DFT results

ordered Ca$_2$Si$_{0.5}$Ge$_{0.5}$O$_4$ (space group No. 65) by DFT-PBEsol → formation energy referenced to the I4/mmm phases of Ca$_2$SiO$_4$ and Ca$_2$GeO$_4$ 1.073 meV per atom